{"compound": "amorphous Ga-Zn-O with Ga:Zn = 1:1", "system": "O atom (bonded to 1 Ga and 2 Zn; 3.29 Å from the defect) at interstitial H (charge -1; as a hydroxyl; nearest metals Zn at 2.2 Å, Ga at 2.5 Å, Zn at 2.5 Å, Zn at 2.7 Å and Ga at 3.0 Å)", "method": "LAK on r2SCAN geometries", "remark": "such values missed their lab check; a learned potential made the glass; metals trap two of the electrons", "¹⁷O quadrupole coupling constant (C_Q) [MHz]": 4.96}
{"compound": "isolated Ga adatom on Mo(110)", "method": "r2SCAN+rVV10", "shortest interatomic distance to Mo at the equilibrium adsorption site (lowest in energy) [angstrom]": 2.53, "adatom z coordinate at its ground-state site, with the clean surface's topmost atom at z = 0 [angstrom]": 1.92, "Bader charge in the ground-state adsorption site [e]": -0.17, "adatom local spin magnetic moment, magnitude, by Hirshfeld analysis at the energetically most favourable site [μB]": 0.00}
{"compound": "hydroxylated monoclinic ZrO2(-111), with 2.3 terminal OH, 2.3 bridging OH and 2.3 H2O per nm²", "system": "reaction O-H* + AlCl3 → O-AlCl2* + HCl (first ligand exchange), 1.33 nm² cell", "method": "transition-state theory on rev-vdW-DF2//r2SCAN+rVV10", "remark": "r2SCAN+rVV10 missed its lab check on barriers; a higher saddle may lie on the way; other bonds change too; the products lie above the transition state", "common logarithm of the rate coefficient in s⁻¹ for reaction from the adsorbed state at T = 100 °C": 0.1, "common logarithm of the rate coefficient in s⁻¹ for reaction from the adsorbed state at T = 200 °C": 2.7, "common logarithm of the rate coefficient in s⁻¹ for reaction from the adsorbed state at T = 300 °C": 4.4, "common logarithm of the rate coefficient in s⁻¹ for reaction from the adsorbed state at T = 400 °C": 5.6}
{"compound": "Si", "space_group": "Fd-3m", "system": "ordered alloy with Be on 1 of 16 Si sites, neutral Si15Be cell of symmetry F-43m", "method": "DFT (r2SCAN)", "remark": "good to about 1 Å³", "ΔV per Be atom vs. the undoped host [Å³]": -6.4}
{"compound": "crystalline CrF₃", "space_group": "R-3c", "system": "etch reaction CrF3(s) + 2 CH4(g) → CrF(CH3)2(g) + 2 HF(g)", "method": "ωB97M-V//r2SCAN+rVV10", "remark": "only r2SCAN+rVV10 has a lab check's verdict", "overall reaction energy, normalised to the number of atoms removed [eV]": 6.82}
{"compound": "Pt(CH₂CHCH₂)₂/N₂O thermal ALD process for Pt on Pt(111)", "system": "doses: 10 Pa for 2 s then 100 Pa for 10 s, with 5 s purges", "method": "a mean-field microkinetic model on r2SCAN+rVV10//rev-vdW-DF2 (worse than guessing on published processes)", "remark": "this model missed its lab check; the precursor already loosens a ligand as it lands; the model has no sink for the precursor's carbon, so any that stays limits growth; unlimited, CVD-like growth from an endless supply of gas, with solid C favoured; not yet steady", "net Pt GPC at 100 °C [atoms/nm²]": 13}
{"compound": "hydroxylated wurtzite ZnO(10-10) with 3.0 terminal OH, 3.0 bridging OH and 3.0 H₂O per nm²", "system": "surface O atom (bonded to H and Zn, and to Hf of the adsorbate; donating an H bond to O; level with the adsorbate-free surface's top heavy atom) beside reacted Hf(NMe2)4 (turned into C8H25HfN4 (with H from the slab, on O)), adsorbed at a surface density of 0.75 × 10¹⁴ per cm²", "method": "r2SCAN ΔSCF on r2SCAN+rVV10 geometries", "remark": "its lab check passed, but had no case like this; other products may be lower", "O 1s binding energy (referenced to the vacuum level of the adsorbate-free surface, calibrated to one measured line) [eV]": 535.95, "O 1s core-level shift with respect to the substrate line [eV]": 1.00, "O 1s BE shift from the substrate line (initial-state part only) [eV]": 0.20, "screening component of the substrate-referenced oxygen 1s binding-energy shift [eV]": 0.80}
{"compound": "aluminium nitride (AlN)", "space_group": "P6₃mc", "system": "lattice Al atom given an initial recoil energy, WZ, 4 bonds to N, 192-atom cell, 0 K, knock-on ≈3° off [10-10], 59° from head-on with a bonded atom, impact parameter b = 0.5 Å to N 3.6 Å ahead, E_PKA = 97.2 eV, single run", "method": "r2SCAN molecular dynamics", "time of maximum E_pot [fs]": 61.8, "displacement of the primary knock-on atom from its lattice site at maximum potential energy [angstrom]": 4.67, "closest approach between any two aluminum atoms in the cell [angstrom]": 1.59, "minimum Al–N distance reached in the cell [angstrom]": 1.10, "closest approach between any two nitrogen atoms in the cell [angstrom]": 1.10}
{"compound": "otherwise H-covered Ge(110)", "system": "reaction Si3H8(g) → Si3H7* + H* (dissociative adsorption) at two bonded surface atoms (bare Ge and bare Ge), 1.36 nm² cell", "method": "transition-state theory on HSE06-D3(BJ)//r2SCAN+rVV10", "remark": "r2SCAN+rVV10 missed its lab check on barriers; a lower path may exist", "log₁₀ of the rate of crossing the barrier from the gas, per free site, in s⁻¹, at p = 1 Torr and T = 300 °C": -1.3, "log₁₀ of the rate of crossing the barrier from the gas, per free site, in s⁻¹, at p = 1 Torr and T = 400 °C": -1.0, "log₁₀ of the rate of crossing the barrier from the gas, per free site, in s⁻¹, at p = 1 Torr and T = 500 °C": -0.8, "log10 of the rate coefficient in s⁻¹ for crossing the barrier out of the adsorbed state at 300 °C": 4.4, "log10 of the rate coefficient in s⁻¹ for crossing the barrier out of the adsorbed state at 400 °C": 5.5, "log10 of the rate coefficient in s⁻¹ for crossing the barrier out of the adsorbed state at 500 °C": 6.4}
{"compound": "Sc-substituted m-phase HfO₂ (P21/c) with a Sc cation fraction of 6.25% and a compensating O-vacancy fraction of 1.56%", "system": "film constrained in plane to the (001) net of the polar phase, biaxially strained by +3%, own lowest-energy orientation, alloy modeled by one Hf₃₀Sc₂O₆₃ SQS", "method": "DFT-PBEsol", "remark": "not checked against measurements", "calculated bandgap (counting any defect levels) [eV]": 3.67}
{"compound": "rhodium monosilicide (RhSi)", "space_group": "Pnma", "system": "V_Si–I complex", "method": "PBEsol on rescaled r2SCAN geometries", "remark": "not checked against measurements; the lowest interstitial has a host atom off its site, which may take a high barrier to reach; the small cell strains the interstitial, raising its energy", "log₁₀ c_v for 50% I trapping at 100 °C (c_v in vacancies per host atom)": -74.8, "log₁₀ c_v for 50% I trapping at 400 °C (c_v in vacancies per host atom)": -41.3, "log₁₀ c_v for 50% I trapping at 800 °C (c_v in vacancies per host atom)": -25.8}
{"compound": "α-Al₂O₃(0001) hydroxylated to 15.3 bridging OH/nm²", "system": "reaction O-TiCl3* + H2O → O-TiCl2(OH)* + HCl (co-reactant's ligand exchange; following O-H* + TiCl4 → O-TiCl3* + HCl; the grafted Ti is bonded to one O and two OH of the surface), computational cell spanning 1.37 nm^2", "method": "r2SCAN+rVV10", "vacuum-referenced highest occupied level of the unreacted slab [eV]": -7.06, "lowest unoccupied orbital energy of the unreacted slab on the vacuum scale [eV]": -4.18, "slab HOMO energy vs. vacuum after reaction (any gas-phase product removed) [eV]": -6.68, "post-reaction slab LUMO (vs. vacuum, any volatile product removed) [eV]": -3.34}
{"compound": "rhombohedral lithium metaniobate", "space_group": "R3c", "system": "Cd_Nb defect", "method": "r2SCAN with HSE06 band edges", "remark": "a further charge may be stable", "most positive stable charge [e]": 3, "lowest value of q among the stable charge states [e]": -3}
{"compound": "one B atom on free-standing monolayer H-phase WS₂ with the closest cross-face pair of S vacancies", "system": "landing-site geometry", "method": "RPBE-D3(0) on r2SCAN+rVV10 geometries", "total spin magnetic moment [μB]": 1}
{"compound": "zinc-blende gallium monoarsenide", "space_group": "F-43m", "system": "(O_As–Si_Ga) defect complex, global-minimum configuration found for each charge state", "method": "hybrid DFT (HSE06)", "E(+2/0) - E_VBM [eV]": 0.62, "pressure derivative of the (+2/0) level position above the valence-band maximum [meV/GPa]": -64, "pressure coefficient of the depth of the (+2/0) charge transition level below the conduction band edge [meV/GPa]": 182}
{"compound": "amorphous Ga-Zn-O with Ga:Zn = 1:2", "system": "Zn atom (bonded to 4 O at 1.91 to 2.08 Å), defect-free quenched configuration #6", "method": "r2SCAN with semicore states", "remark": "such values missed their lab check; a learned potential made the glass", "⁶⁷Zn C_Q [MHz]": 22.8}
{"compound": "Mg_Sc in ScSi(010) (Sc-terminated, top-plane site)", "system": "b > a > c", "method": "rev-vdW-DF2", "signed vertical distance of Mg above the clean slab's top atoms [angstrom]": -0.04, "shift of Mg from its lattice site [angstrom]": 0.04, "minimum Mg–Si interatomic distance [angstrom]": 2.75, "minimum Mg–Sc interatomic distance [angstrom]": 3.16, "Bader charge on Mg [e]": 1.44, "maximum host-atom displacement [angstrom]": 0.04}
{"compound": "amorphous In-Ga-O with In:Ga = 3:1", "system": "Ga atom (bonded to 4 O; 2.73 Å from the defect) at interstitial H (charge -1; as a hydroxyl; nearest metals Ga at 2.7 Å, Ga at 2.7 Å, In at 2.8 Å, In at 2.8 Å and Ga at 3.2 Å)", "method": "LAK on r2SCAN geometries", "remark": "such values missed their lab check; a learned potential made the glass; metals trap two of the electrons, and in HSE06 such forms are almost never as stable as charge +1; includes a lasting rearrangement of the glass", "gallium-71 quadrupolar coupling C_Q [MHz]": -12.5}
{"compound": "tetragonal polymorph of HfO₂ (P42/nmc) with 3.12% of its cation sites taken by Ba and 3.12% by W", "system": "σ = 0, single SQS configuration, Hf₃₀BaWO₆₄", "method": "r2SCAN+rVV10", "remark": "the tetragonal cell is distorted, and is tetragonal only on average", "effective number of nearest neighbors of Ba": 7.9, "d_mean(Ba), bond length [angstrom]": 2.529, "effective number of nearest neighbors of Hf": 6.5, "d_mean(Hf), bond length [angstrom]": 2.132, "effective number of nearest neighbors of W": 5.0, "d_mean(W), bond length [angstrom]": 1.877}
{"compound": "near-interface Ga vacancy, HfO₂ on (0001) GaN", "system": "3.5 Å deep in GaN from interface 1, the Ga-polar (0001) face of GaN in contact with HfO₂, 4-fold N coordinated", "method": "DFT (r2SCAN)", "remark": "one site in one model; a metastable level in HSE06; a lower electronic state wasn't relaxed; the defect moves or rebonds away from this site; includes a wider rearrangement of the stack; the same calculation in HSE06 missed its lab check", "thermodynamic charge-state transition energy (+2/+1) from the valence band top of GaN [eV]": 1.73}
{"compound": "In₂O₃ in the amorphous state", "system": "O atom (bonded to 3 In; 2.75 Å from the defect) (the lower in coupling of 2 such) at interstitial H (charge -1; as H on metal; nearest metals In at 2.1 Å, In at 2.2 Å, In at 2.4 Å, In at 2.5 Å and In at 3.2 Å)", "method": "LAK on r2SCAN geometries", "remark": "such values missed their lab check; a learned potential made the glass; usually not the lowest form at this charge; includes a lasting rearrangement of the glass", "¹⁷O quadrupole coupling constant (C_Q) [MHz]": 4.79}
{"compound": "amorphous In-Ga-O with In:Ga = 2:1", "system": "Ga atom (bonded to 5 O; 3.78 Å from the defect) at interstitial H (charge +1; as a hydroxyl; nearest metals Ga at 2.4 Å, In at 2.6 Å, Ga at 2.7 Å, In at 2.7 Å and Ga at 2.8 Å)", "method": "DFT (r2SCAN)", "remark": "not checked against measurements; a learned potential made the glass; without the cell's charged background, about 0.2 eV higher per unit of positive charge; with the core hole its sign may differ", "Ga 1s binding energy shift in the initial-state approximation, relative to the Ga mean in the pristine film [eV]": -0.17, "initial-state gallium 1s core-electron binding energy minus that of the same atom without the defect [eV]": 0.01}
{"compound": "Al-terminated Al₃Ti(110) slab with Zr substituted at one Al site 4.0 Å below the surface", "method": "r2SCAN+rVV10 on rescaled rev-vdW-DF2 geometries", "remark": "the same calculation in rev-vdW-DF2 missed its lab check on pure metals", "substitution energy of Zr for Al relative to bulk Zr and bulk Al [eV]": 0.53}
{"compound": "Al–Gd co-doped polar o-phase Hf₀.₅Zr₀.₅O₂ (Pca2_1) with Al on 3.12% and Gd on 3.12% of cation sites, compensated by vacancies on 1.56% of O sites", "system": "unstressed, a single quasi-random Hf₁₅Zr₁₅AlGdO₆₃ supercell, uniform P reversal in which polar and spacer layers trade places", "method": "r2SCAN+rVV10", "remark": "not checked against measurements", "energy difference between the reversed and initial states at fixed dopant positions [meV per formula unit]": 22.2, "ferroelectric polarization P_s along c, half of the total reversal 2P_s [μC cm⁻²]": 46.7}